Relaxed structures from a DFT study of the etch step (*Si)(*SiF)2SiF + Cl(g) → (*Si)(*SiF)SiClF + *SiF• (Cl• breaking the Si-Si chain bond) on Si(110), with one F on each top Si atom

They can include metastable forms, forms that only their symmetry keeps from distorting, and reference structures, such as a clean host or a free molecule. Many lattices were held, and may come from another functional. Learned potentials proposed many of the starting structures, and made any amorphous part.

A slab (1 Cl, 12 F, 12 H and 60 Si atoms, net moment 1 μB), relaxed in r2SCAN+rVV10 with the first 24 atoms held:
85
Lattice="11.531 0 0 0 10.8715 0 0 0 25" pbc="T T F"
H 0 0.874 6
H 3.844 0.874 6
H 7.687 0.874 6
H 1.922 3.203 6
H 5.766 3.203 6
H 9.609 3.203 6
H 0 6.309 6
H 3.844 6.309 6
H 7.687 6.309 6
H 1.922 8.639 6
H 5.766 8.639 6
H 9.609 8.639 6
Si 0 0 7.214
Si 3.844 0 7.214
Si 7.687 0 7.214
Si 1.922 4.077 7.214
Si 5.766 4.077 7.214
Si 9.609 4.077 7.214
Si 0 5.436 7.214
Si 3.844 5.436 7.214
Si 7.687 5.436 7.214
Si 1.922 9.513 7.214
Si 5.766 9.513 7.214
Si 9.609 9.513 7.214
Si -0.001 1.358 9.123
Si 3.842 1.355 9.137
Si 7.689 1.356 9.125
Si 1.923 2.717 9.128
Si 5.765 2.711 9.122
Si 9.608 2.714 9.123
Si 0.001 6.795 9.127
Si 3.847 6.798 9.123
Si 7.69 6.803 9.12
Si 1.924 8.154 9.123
Si 5.765 8.157 9.126
Si 9.613 8.158 9.137
Si 1.931 4.086 11.04
Si 5.773 4.078 11.028
Si 9.603 4.078 11.033
Si 3.854 5.434 11.034
Si 7.685 5.435 11.026
Si 11.526 5.425 11.039
Si 1.924 9.517 11.037
Si 5.763 9.523 11.039
Si 0.002 10.867 11.038
Si 7.693 10.862 11.038
Si 3.845 0.011 11.074
Si 9.612 9.503 11.072
Si 0.031 1.382 12.931
Si 9.618 2.713 12.943
Si 3.845 6.798 12.944
Si 7.648 6.766 12.948
Si 1.9 8.126 12.926
Si 7.7 1.344 12.953
Si 3.879 1.367 13.016
Si 1.956 2.738 12.962
Si 5.814 2.748 12.953
Si 11.504 6.774 12.959
Si 9.582 8.146 13.012
Si 5.761 8.17 12.956
Si 0.03 0.023 14.836
Si 1.898 9.48 14.832
Si 7.685 0.002 14.894
Si 9.618 4.037 14.882
Si 1.939 4.098 14.888
Si 11.523 5.416 14.885
Si 3.846 5.477 14.886
Si 5.775 9.513 14.898
Si 9.637 9.569 14.917
Si 3.818 10.811 14.919
Si 5.659 3.993 15.001
Si 7.788 5.503 14.983
F 5.215 2.67 15.817
F 8.171 6.819 15.837
F 0.077 0.958 16.141
F 1.857 8.542 16.135
F 7.657 0.993 16.161
F 1.98 3.147 16.179
F 9.646 3.068 16.16
F 3.828 6.448 16.163
F 11.48 6.366 16.177
F 5.804 8.531 16.17
F 3.666 0.703 16.319
F 9.776 8.785 16.307
Cl 6.738 4.699 16.908

A slab (1 Cl, 12 F, 12 H and 60 Si atoms, net moment 1 μB), relaxed in r2SCAN+rVV10 with the first 24 atoms held:
85
Lattice="11.531 0 0 0 10.8715 0 0 0 25" pbc="T T F"
H 0 0.874 6
H 3.844 0.874 6
H 7.687 0.874 6
H 1.922 3.203 6
H 5.766 3.203 6
H 9.609 3.203 6
H 0 6.309 6
H 3.844 6.309 6
H 7.687 6.309 6
H 1.922 8.639 6
H 5.766 8.639 6
H 9.609 8.639 6
Si 0 0 7.214
Si 3.844 0 7.214
Si 7.687 0 7.214
Si 1.922 4.077 7.214
Si 5.766 4.077 7.214
Si 9.609 4.077 7.214
Si 0 5.436 7.214
Si 3.844 5.436 7.214
Si 7.687 5.436 7.214
Si 1.922 9.513 7.214
Si 5.766 9.513 7.214
Si 9.609 9.513 7.214
Si 0.001 1.363 9.121
Si 3.84 1.357 9.14
Si 7.68 1.362 9.121
Si 1.922 2.719 9.129
Si 5.759 2.719 9.138
Si 9.605 2.711 9.118
Si -0.001 6.793 9.126
Si 3.845 6.789 9.129
Si 7.683 6.799 9.117
Si 1.924 8.15 9.122
Si 5.76 8.156 9.125
Si 9.609 8.153 9.128
Si 0.003 0.002 11.034
Si 9.597 4.07 11.029
Si 3.846 5.422 11.045
Si 7.68 5.428 11.017
Si 11.519 5.415 11.03
Si 1.92 9.518 11.029
Si 5.749 9.531 11.031
Si 9.606 9.526 11.037
Si 7.679 10.869 11.029
Si 3.833 0.019 11.084
Si 1.923 4.071 11.054
Si 5.767 4.067 11.074
Si 0.019 1.364 12.949
Si 9.612 2.7 12.936
Si 3.835 6.799 12.943
Si 7.66 6.808 12.901
Si 11.487 6.783 12.93
Si 1.886 8.12 12.909
Si 5.749 8.17 12.935
Si 3.859 1.348 13.05
Si 7.694 1.335 12.955
Si 1.943 2.735 12.991
Si 5.804 2.728 13.019
Si 9.585 8.171 12.955
Si 7.69 5.457 14.823
Si 1.86 9.446 14.829
Si 1.895 4.136 14.899
Si 9.58 4.054 14.851
Si 11.477 5.446 14.86
Si 3.824 5.518 14.91
Si 5.754 9.492 14.884
Si 9.597 9.529 14.89
Si 3.784 10.755 14.94
Si 7.663 10.849 14.878
Si 11.525 10.861 14.856
Si 5.49 3.86 15.12
F 4.5 2.673 15.653
F 7.749 6.52 16.017
F 9.623 3.106 16.142
F 1.803 8.496 16.122
F 0.037 0.922 16.161
F 7.633 0.95 16.158
F 1.832 3.211 16.207
F 11.43 6.383 16.161
F 3.811 6.513 16.165
F 5.796 8.531 16.168
F 9.636 8.607 16.201
F 3.642 0.501 16.412
Cl 6.639 3.88 16.872

A slab (1 Cl, 12 F, 12 H and 60 Si atoms, net moment 1 μB), relaxed in r2SCAN+rVV10 with the first 24 atoms held:
85
Lattice="11.531 0 0 0 10.8715 0 0 0 25" pbc="T T F"
H 0 0.874 6
H 3.844 0.874 6
H 7.687 0.874 6
H 1.922 3.203 6
H 5.766 3.203 6
H 9.609 3.203 6
H 0 6.309 6
H 3.844 6.309 6
H 7.687 6.309 6
H 1.922 8.639 6
H 5.766 8.639 6
H 9.609 8.639 6
Si 0 0 7.214
Si 3.844 0 7.214
Si 7.687 0 7.214
Si 1.922 4.077 7.214
Si 5.766 4.077 7.214
Si 9.609 4.077 7.214
Si 0 5.436 7.214
Si 3.844 5.436 7.214
Si 7.687 5.436 7.214
Si 1.922 9.513 7.214
Si 5.766 9.513 7.214
Si 9.609 9.513 7.214
Si 0.014 1.37 9.117
Si 3.848 1.356 9.139
Si 7.679 1.362 9.129
Si 1.934 2.72 9.123
Si 5.764 2.725 9.145
Si 9.609 2.707 9.124
Si 3.846 6.794 9.13
Si 7.683 6.792 9.125
Si 11.527 6.793 9.12
Si 1.919 8.15 9.123
Si 5.764 8.155 9.126
Si 9.606 8.154 9.114
Si 0.014 0.035 11.042
Si 1.932 4.066 11.047
Si 9.603 4.059 11.043
Si 3.846 5.425 11.045
Si 7.691 5.414 11.032
Si 11.528 5.403 11.014
Si 1.916 9.515 11.032
Si 5.756 9.523 11.038
Si 9.624 9.576 10.978
Si 3.831 -0.001 11.07
Si 7.676 0.013 11.053
Si 5.757 4.064 11.095
Si 7.765 6.878 12.848
Si 11.512 6.796 12.885
Si 1.924 8.107 12.909
Si 5.787 8.139 12.93
Si 9.666 8.23 12.86
Si 3.821 1.298 13.043
Si 7.673 1.343 13.001
Si 11.527 1.39 12.975
Si 1.928 2.733 12.986
Si 5.745 2.69 13.026
Si 9.572 2.729 12.986
Si 3.867 6.764 12.967
Si 11.419 5.485 14.816
Si 1.881 9.424 14.833
Si 9.661 9.533 14.776
Si 9.514 4.106 14.901
Si 1.789 4.152 14.877
Si 3.742 5.475 14.94
Si 5.811 9.452 14.87
Si 3.829 10.683 14.939
Si 7.728 10.789 14.882
Si 0.026 10.853 14.857
Si 8.017 5.919 14.952
Si 5.173 3.626 15.147
F 6.515 5.92 15.513
F 4.045 2.558 15.595
F 8.715 6.959 15.951
F 11.451 6.424 16.121
F 1.811 8.48 16.129
F 7.791 0.768 16.241
F 0.03 0.885 16.18
F 9.598 3.185 16.209
F 1.621 3.279 16.214
F 3.782 6.466 16.194
F 5.87 8.511 16.171
F 3.764 0.336 16.456
Cl 6.502 3.368 16.673

A slab (1 Cl, 12 F, 12 H and 60 Si atoms, net moment 1 μB), relaxed in r2SCAN+rVV10 with the first 24 atoms held:
85
Lattice="11.531 0 0 0 10.8715 0 0 0 25" pbc="T T F"
H 0 0.874 6
H 3.844 0.874 6
H 7.687 0.874 6
H 1.922 3.203 6
H 5.766 3.203 6
H 9.609 3.203 6
H 0 6.309 6
H 3.844 6.309 6
H 7.687 6.309 6
H 1.922 8.639 6
H 5.766 8.639 6
H 9.609 8.639 6
Si 0 0 7.214
Si 3.844 0 7.214
Si 7.687 0 7.214
Si 1.922 4.077 7.214
Si 5.766 4.077 7.214
Si 9.609 4.077 7.214
Si 0 5.436 7.214
Si 3.844 5.436 7.214
Si 7.687 5.436 7.214
Si 1.922 9.513 7.214
Si 5.766 9.513 7.214
Si 9.609 9.513 7.214
Si 0.002 1.357 9.132
Si 3.841 1.358 9.132
Si 7.687 1.358 9.122
Si 1.921 2.719 9.13
Si 5.764 2.713 9.122
Si 9.61 2.712 9.124
Si 0.002 6.797 9.125
Si 3.842 6.796 9.126
Si 7.687 6.805 9.114
Si 1.922 8.158 9.126
Si 5.761 8.157 9.131
Si 9.613 8.157 9.132
Si 1.92 4.076 11.05
Si 5.764 4.074 11.034
Si 9.61 4.073 11.036
Si 3.847 5.428 11.036
Si 7.687 5.423 11.014
Si 11.525 5.428 11.035
Si 1.922 9.52 11.04
Si 5.759 9.523 11.048
Si 9.615 9.523 11.048
Si 7.687 10.867 11.035
Si 0.004 0.011 11.064
Si 3.838 0.012 11.065
Si 7.687 6.861 12.837
Si 7.686 1.358 12.941
Si 11.517 6.783 12.949
Si 1.921 8.118 12.92
Si 3.843 1.365 12.998
Si 11.528 1.365 12.998
Si 1.919 2.735 12.982
Si 5.774 2.732 12.959
Si 9.598 2.733 12.962
Si 3.855 6.782 12.951
Si 5.759 8.172 12.979
Si 9.613 8.172 12.98
Si 1.92 9.451 14.834
Si 7.685 0.026 14.877
Si 1.917 4.119 14.898
Si 3.862 5.446 14.887
Si 11.506 5.449 14.885
Si 5.77 9.54 14.912
Si 9.598 9.539 14.913
Si 0.03 10.826 14.904
Si 3.808 10.828 14.903
Si 5.682 3.961 14.971
Si 9.687 3.964 14.973
F 7.682 6.494 15.697
Si 7.683 4.891 15.816
F 7.685 1.044 16.126
F 5.317 2.83 16.061
F 10.056 2.84 16.069
F 1.922 8.499 16.129
F 1.916 3.174 16.195
F 3.894 6.404 16.175
F 11.475 6.41 16.171
F 5.792 8.602 16.214
F 9.571 8.601 16.214
F 0.156 0.786 16.267
F 3.68 0.784 16.268
Cl 7.685 4.447 17.799

A slab (1 Cl, 12 F, 12 H and 60 Si atoms, net moment 1 μB), relaxed in r2SCAN+rVV10 with the first 24 atoms held:
85
Lattice="11.531 0 0 0 10.8715 0 0 0 25" pbc="T T F"
H 0 0.874 6
H 3.844 0.874 6
H 7.687 0.874 6
H 1.922 3.203 6
H 5.766 3.203 6
H 9.609 3.203 6
H 0 6.309 6
H 3.844 6.309 6
H 7.687 6.309 6
H 1.922 8.639 6
H 5.766 8.639 6
H 9.609 8.639 6
Si 0 0 7.214
Si 3.844 0 7.214
Si 7.687 0 7.214
Si 1.922 4.077 7.214
Si 5.766 4.077 7.214
Si 9.609 4.077 7.214
Si 0 5.436 7.214
Si 3.844 5.436 7.214
Si 7.687 5.436 7.214
Si 1.922 9.513 7.214
Si 5.766 9.513 7.214
Si 9.609 9.513 7.214
Si 0.004 1.367 9.117
Si 3.84 1.356 9.129
Si 7.69 1.358 9.128
Si 1.926 2.723 9.129
Si 5.764 2.712 9.121
Si 9.609 2.719 9.123
Si 0.003 6.791 9.13
Si 3.84 6.793 9.137
Si 7.682 6.802 9.118
Si 9.613 8.148 9.12
Si 1.919 8.156 9.14
Si 5.759 8.153 9.121
Si 0 0.008 11.026
Si 1.929 4.086 11.047
Si 5.763 4.074 11.032
Si 9.597 4.095 11.026
Si 7.676 5.441 11.028
Si 5.761 9.523 11.027
Si 9.623 9.511 11.03
Si 3.829 10.859 11.043
Si 7.693 10.856 11.038
Si 0.003 5.43 11.05
Si 3.849 5.44 11.067
Si 1.907 9.505 11.074
Si 11.504 1.409 12.909
Si 5.752 2.675 12.917
Si 9.569 2.737 12.933
Si 7.697 6.825 12.924
Si 9.642 8.142 12.938
Si 5.775 8.184 12.946
Si 3.826 1.335 12.965
Si 7.684 1.325 12.969
Si 1.929 2.731 12.962
Si 0.022 6.756 12.989
Si 3.871 6.808 12.983
Si 1.917 8.161 13.02
Si 11.468 0.071 14.815
Si 5.78 4.076 14.779
Si 7.657 5.474 14.831
Si 9.617 9.506 14.845
Si 1.948 4.021 14.933
Si 9.554 4.076 14.864
Si 11.518 5.371 14.918
Si 5.738 9.521 14.884
Si 1.836 9.601 14.915
Si 3.808 10.845 14.893
Si 7.687 10.822 14.896
Si 3.577 5.745 15.085
F 2.537 6.846 15.672
F 11.431 1.019 16.111
F 7.64 6.393 16.141
F 9.667 8.568 16.146
F 3.778 0.848 16.238
F 7.771 0.836 16.231
F 1.956 3.024 16.185
F 9.479 3.13 16.157
F 11.437 6.299 16.221
F 5.702 8.549 16.161
F 4.656 5.906 16.273
F 1.667 9.002 16.391
Cl 5.725 3.042 16.535
